Calculated properties

PtCu<sub>2</sub>Al (space group #12), +2% uniaxial strain along [100] by DFT (PBE) → cell volume per atom 14 Å³ per atom